Task: estimate the r2SCAN+rVV10 result for orthorhombic Mg$_{2}$(PO$_{4}$)Cl (No. 33).
Answer: energy of formation -2.77 eV/atom

Task: estimate the r²SCAN result for HfTa2C2 (R-3m).
Answer: energy of formation -0.86 eV/atom

Q: What does r²SCAN give for monoclinic Zr$_{2}$V$_{2}$C$_{3}$ (No. 6)?
A: The energy of formation is -0.64 eV/atom.

Q: What does r²SCAN give for BaPdS2 (Cmcm)?
A: The energy of formation is -1.44 eV/atom.

Task: estimate the r2SCAN+U result for Sr16ZnCo7Nb8O48 (Fm-3m).
Answer: energy of formation -2.80 eV/atom

Q: What does r²SCAN give for orthorhombic ScTi$_{2}$O$_{5}$ (No. 63)?
A: The energy of formation is -3.45 eV/atom.

Q: What does r2SCANh give for trigonal SrMg$_{17}$Zn$_{18}$Se$_{18}$S$_{18}$ (No. 156)?
A: The energy of formation is -1.29 eV/atom.

Q: What does r2SCANh give for monoclinic CaTm$_{2}$Te$_{4}$ (No. 10)?
A: The energy of formation is -1.76 eV/atom.

Q: What does r2SCAN+rVV10 give for orthorhombic Rb$_{2}$SiAs$_{2}$ (No. 72)?
A: The energy of formation is -0.58 eV/atom.

Q: What does r2SCAN+U give for SrCu2O3 (Cmmm)?
A: The energy of formation is -1.59 eV/atom.

Q: What does r2SCAN+rVV10 give for pseudobrookite-type Al$_{2}$TiO$_{5}$?
A: The energy of formation is -3.34 eV/atom.
Measurements on it find a formation enthalpy of -2625.5 kJ/mol (298 K).

Q: What does r2SCAN+rVV10 give for Ba3Sb2O (Cmcm)?
A: The energy of formation is -1.70 eV/atom.

Task: estimate the r²SCAN result for orthorhombic Y$_{2}$Si$_{3}$ (No. 44).
Answer: energy of formation -0.67 eV/atom

Q: What does r2SCAN+rVV10 give for triclinic RuHg$_{7}$As$_{16}$ (No. 1)?
A: The energy of formation is 0.10 eV/atom.

Task: estimate the r2SCAN+U+rVV10 result for orthorhombic NiFeO(PO$_{4}$) (No. 62).
Answer: energy of formation -1.99 eV/atom

Q: What does r²SCAN give for HfNi2Al5 (I4/mmm)?
A: The energy of formation is -0.58 eV/atom.

Task: estimate the r²SCAN result for Heusler Ag2DyIn.
Answer: energy of formation -0.42 eV/atom

Task: estimate the r²SCAN result for monoclinic Cu$_{6}$Zn$_{3}$Si (No. 11).
Answer: energy of formation -0.05 eV/atom

Task: estimate the HSE result for trigonal Sr$_{4}$Ta$_{2}$O$_{9}$ (No. 165).
Answer: energy of formation -3.06 eV/atom

Q: What does r2SCAN+rVV10 give for monoclinic Zn(BF$_{4}$)F (No. 15)?
A: The energy of formation is -2.87 eV/atom.

Q: What does r²SCAN give for monoclinic Ca$_{2}$Mn$_{2}$C$_{2}$N (No. 12)?
A: The energy of formation is -0.40 eV/atom.

Task: estimate the r²SCAN result for orthorhombic CrFe$_{2}$B$_{4}$ (No. 71).
Answer: energy of formation -0.29 eV/atom

Q: What does r²SCAN give for MgIn2S4 (Fd-3m)?
A: The energy of formation is -1.05 eV/atom.

Q: What does r²SCAN give for rhombohedral Ti$_{2}$F (No. 166)?
A: The energy of formation is -1.28 eV/atom.

Q: What does r²SCAN give for Y2SiO4(CO3) (P-1)?
A: The energy of formation is -3.11 eV/atom.

Q: What does r2SCAN+rVV10 give for orthorhombic La$_{3}$Mg$_{7}$In$_{4}$ (No. 71)?
A: The energy of formation is -0.37 eV/atom.

Task: estimate the r²SCAN result for orthorhombic Ga$_{2}$Te$_{3}$ (No. 44).
Answer: energy of formation -0.39 eV/atom
Measurements on Ga2Te3 (F-43m) find a formation enthalpy of -199 kJ/mol (298 K, calorimetry).

Q: What does r2SCAN+rVV10 give for orthorhombic CdGe$_{2}$Te$_{3}$ (No. 71)?
A: The energy of formation is -0.15 eV/atom.

Q: What does r2SCAN+rVV10 give for monoclinic CuAsTe (No. 12)?
A: The energy of formation is 0.05 eV/atom.

Task: estimate the r2SCAN+rVV10 result for rhombohedral NaCSO$_{3}$F$_{3}$ (No. 148).
Answer: energy of formation -1.75 eV/atom

Task: estimate the r²SCAN result for hexagonal Cu$_{54}$Au$_{11}$ (No. 174).
Answer: energy of formation 0.03 eV/atom

Task: estimate the r²SCAN result for monoclinic Ba$_{3}$Sn$_{2}$P$_{4}$ (No. 14).
Answer: energy of formation -0.95 eV/atom